At the harmonic transition-state theory on RPBE//rev-vdW-DF2 level, the reaction Ru(C6H6)(chd)* → Ru(chd)* + C6H6* on Ru(0001) precovered with 5.0 O per nm² (1.59 nm² cell, chd: 1,3-cyclohexadiene) (remark: any barrier to entering the layer is left out; DFT didn't follow the whole path; the saddle is mainly another motion than the bond's breaking; may be too fast, as any rise to the separated fragments isn't counted) shows a log10 of the reactive sticking coefficient at 300 °C, neglecting site blocking by the layer of -24.3.

At the harmonic transition-state theory on RPBE//rev-vdW-DF2 level, the elementary step Si₂H₆_ad → 2 SiH₃_ad on Mo(110) with an O precoverage of 10.7 × 10¹⁴ atoms/cm² (supercell area of 1.12 nm²) (remark: the layer has a lower arrangement that the search missed; the layer rearranges into a higher form than its reference, and a lower one may exist) shows a log10 of the reactive sticking coefficient at 300 °C, neglecting site blocking by the layer of -13.5.